Simulation summary

formula & system & theory & remark & result \\
\hline
Pm-3m LaMg(100) on P-3m1 SrMg2Sb2(0001) & - & r2SCAN+rVV10 with HSE06 band edges & this method failed a lab check: a barrier's change between two metals on one substrate & Schottky barrier height for electrons 0.06 eV; Schottky barrier height for holes 1.23 eV \\
film of MgCu2-type YNi$_2$(100) on orthorhombic Ca$_2$Sn(001) & - & r2SCAN+rVV10 & - & shortest interatomic distance across the interface 2.49 Å; interface dipole 1.16 eV \\
largely disordered Sr3V on amorphous HfO2 with 2 O/nm² between them & - & r2SCAN & a learned potential made the glass & vacuum WF of the gate electrode with the dielectric removed 2.795 eV; unrelaxed work of separation 2.914 J m⁻² \\
a-Si$_{0.5}$Ta$_{0.5}$O$_{1.93}$N$_{0.21}$/GaN stack & - & r2SCAN with hybrid band edges & a learned potential made the glass & valence band offset E$_v$(GaN) − E$_v$(Si$_{0.5}$Ta$_{0.5}$O$_{1.93}$N$_{0.21}$) 1.297 eV \\
crystalline WAlC$_2$ deposited on a-ZrO$_2$, with 2 O/nm² at the interface & - & r2SCAN & a learned potential made the glass; this method failed its lab check & effective work function 3.896 eV \\
Sr$_x$Pb$_{1-x}$HfO$_3$ (x = 0.5)/BiScO$_3$ heterostructure grown on SrSn$_{0.75}$Ti$_{0.25}$O$_3$(001) & - & a dielectric-dependent hybrid + spin-orbit coupling & - & valence band offset E$_v$(Sr$_{0.5}$Pb$_{0.5}$HfO$_3$) − E$_v$(BiScO$_3$) 0.099 eV; theoretical E$_g$(Sr$_{0.5}$Pb$_{0.5}$HfO$_3$) 4.088 eV; theoretical E$_g$(BiScO$_3$) 3.504 eV \\
film of cubic LuRh$_2$(111) on cubic CoAl(111) & - & r2SCAN+rVV10 & - & work of interfacial separation 4.07 J m⁻²; shortest interatomic distance across the interface 2.31 Å; contact potential difference Φ(LuRh$_2$) − Φ(CoAl) 0.47 eV \\
ZrRu on an AlGaSb$_2$(001) substrate & - & r2SCAN with HSE06 band edges & this method failed its lab check & Schottky barrier height for electrons 0.54 eV; Schottky barrier height for holes 0.31 eV \\
Pnnm RuAs2(101) on Cmcm SnSe(010) & - & r2SCAN+rVV10 & - & work of interfacial separation 1.31 J m⁻²; shortest interatomic distance across the interface 2.68 Å; interface dipole 0.60 eV \\
Te in place of As at the interface of Au(001) on GaAs(001) & 1.56×10¹⁴ per cm² & HSE06 & a lone dopant may differ; an idealized interface; the same calculation in r2SCAN failed its lab check on Si and Ge & E$_{rel}$ (As site, GaAs interior, main interface site = 0) 1.11 eV; impurity energy on the As sublattice in the fourth atomic plane of GaAs, referenced to the principal interfacial site 0.32 eV; ΔE (substituting for As in GaAs atomic layer 2, relative to the main interface site) 0.00 eV \\
film of orthorhombic Ca$_2$SnO$_4$(010) on hexagonal GaN(0001)A & - & r2SCAN+rVV10 & - & work of interfacial separation 2.72 J m⁻²; shortest interatomic distance across the interface 1.88 Å; interface dipole -1.07 eV \\
NiGa on a Si(110) substrate & - & r2SCAN with HSE06 band edges & this method failed its lab check & Schottky barrier height for electrons 0.50 eV; Schottky barrier height for holes 0.62 eV \\
2D heterostructure HfS$_3$/SnS & - & r2SCAN+rVV10 & - & interfacial binding energy (E$_b$) 16.90 meV/Å²; vdW gap width 3.418 Å; interface dipole 0.047 eV \\
Pm-3n Mo3Si(110) on Pnma P2O5(100) & - & r2SCAN+rVV10 with HSE06 band edges & this method failed a lab check: a barrier's change between two metals on one substrate & Schottky barrier height for electrons 3.47 eV; Schottky barrier height for holes 4.14 eV \\
monolayer InSe on Tl(10-10) & - & r2SCAN+rVV10 with HSE06 band edges & this method failed a lab check: a barrier's change between two contacts, against spectra & Schottky barrier height for electrons 0.085 eV; Schottky barrier height for holes 2.327 eV \\
AuCu on a Cd$_2$SeTe(110) substrate & - & r2SCAN & - & interfacial energy γ 0.76 J m⁻² \\